Simulation summary

Crystal & Case & Theory & Remark & Result \\
\hline
first transition state in the aqueous oxidation of the Si-Si bond of Si(SiH3)2(OH)-SiH3 (a cluster model of silicon) by HO2⁻ & 2 further explicit waters, etchant at 1 mol/L, multistep oxidation; at this point: Si-O forms & B3LYP-D4/C-PCM & - & Si-Si bond distance (bond to the leaving group) 2.352 Å; abs(ν_imag) 91 cm⁻¹; length of the forming Si–O bond 2.316 Å; entering group–reaction centre–leaving group angle 81 ° \\
first intermediate in the aqueous cleavage of the Si-Si bond of Si(GeH3)(SiH3)(OH)-SiH3 (a cluster model of SiGe) by OH⁻ & 3 further explicit waters, etchant at 1 mol/L, associative path; at this point: adduct & B3LYP-D4/C-PCM & - & Si-Si bond distance (bond to the leaving group) 2.346 Å \\
second transition state in the aqueous oxidation of the Si-Si bond of Si(OH)3-SiH3 (a cluster model of silicon) by HO2⁻ & 2 further explicit waters, etchant at 1 mol/L, multistep oxidation; at this point: Si-O forms, Si-Si breaks, O-O breaks and H transfer & B3LYP-D4/C-PCM & - & Si-Si bond distance (bond to the leaving group) 2.494 Å; abs(ν_imag) 414 cm⁻¹ \\
first transition state in the aqueous cleavage of the Si-Si bond of SiH3-SiH3 (a cluster model of silicon) by F⁻ & 3 further explicit waters, etchant at 1 mol/L, associative path; at this point: Si-F forms & B3LYP-D4/C-PCM & - & Si-Si bond distance (bond to the leaving group) 2.345 Å; abs(ν_imag) 57 cm⁻¹; length of the forming Si–F bond 2.101 Å; entering group–reaction centre–leaving group angle 80 ° \\
first transition state in the aqueous oxidation of the Si-Si bond of Si(OH)3-SiH3 (a cluster model of silicon) by HO2⁻ & 2 further explicit waters, etchant at 1 mol/L, multistep oxidation; at this point: Si-O forms & B3LYP-D4/C-PCM & - & Si-Si bond distance (bond to the leaving group) 2.341 Å; abs(ν_imag) 70 cm⁻¹; length of the forming Si–O bond 2.172 Å; entering group–reaction centre–leaving group angle 79 ° \\
first transition state in the aqueous oxidation of the Si-Si bond of SiH-Si under the dimer of a nine-atom cage cut from Si(100) and capped with H (a cluster model of silicon) by H2O2 & 3 further explicit waters, etchant at 1 mol/L, multistep oxidation; at this point: Si-O forms and 2 H transfers & B3LYP-D4/C-PCM & - & Si-Si bond distance (bond to the leaving group) 2.373 Å; abs(ν_imag) 451 cm⁻¹ \\
silylation channel of the gas-phase SiCl₄ + Si₂H₆ reaction leading to SiH₃SiCl₃ + SiH₃Cl & - & ωB97X-D3(BJ) & - & Si-Si distance (new bond in the first product) 2.31 Å; Si-Si Mayer bond order (new bond in the first product) 0.94; Si Hirshfeld charge (reaction site, first product) 0.26 e; new Si–Cl bond length in the second product 2.05 Å; Mayer bond order between the newly bonded Si and Cl atoms in the second product 1.13; Hirshfeld charge on Si in the second product 0.34 e \\
first transition state in the aqueous oxidation of the Si-Si bond of Si(OH)3-SiH3 (a cluster model of silicon) by H2O2 with H3O⁺ & 3 further explicit waters, etchant at 1 mol/L, its parts already together, multistep oxidation; at this point: Si-O forms and 2 H transfers & B3LYP-D4/C-PCM & - & Si-Si bond distance (bond to the leaving group) 2.344 Å; abs(ν_imag) 448 cm⁻¹; length of the forming Si–O bond 1.933 Å; entering group–reaction centre–leaving group angle 91 ° \\
intermediate in the aqueous oxidation of the Si-Si bond of Si(OH)3-SiH2BH3⁻ (a cluster model of boron-doped silicon) by H2O2 & 3 further explicit waters, etchant at 1 mol/L, multistep oxidation; at this point: adduct & B3LYP-D4/C-PCM & - & Si-Si bond distance (bond to the leaving group) 2.372 Å \\
intermediate in the aqueous cleavage of the Si-Si bond of Si(SiH3)F2-SiH3 (a cluster model of silicon) by HF & 4 further explicit waters, etchant at 1 mol/L, associative path; at this point: adduct & B3LYP-D4/C-PCM & - & Si-Si bond distance (bond to the leaving group) 2.352 Å \\
second intermediate in the aqueous oxidation of the Si-Si bond of Si(GeH3)(SiH3)(OH)-SiH3 (a cluster model of SiGe) by peracetic acid & 3 further explicit waters, etchant at 1 mol/L, multistep oxidation; at this point: adduct & B3LYP-D4/C-PCM & - & Si-Si bond distance (bond to the leaving group) 2.366 Å \\
first transition state in the aqueous oxidation of the Si-Si bond of SiH2(OH)-SiH2BH3⁻ (a cluster model of boron-doped silicon) by HO2⁻ & 3 further explicit waters, etchant at 1 mol/L, multistep oxidation; at this point: Si-O forms & B3LYP-D4/C-PCM & continuum solvation is poor at so high a charge & Si-Si bond distance (bond to the leaving group) 2.352 Å; abs(ν_imag) 55 cm⁻¹; length of the forming Si–O bond 2.252 Å; entering group–reaction centre–leaving group angle 85 ° \\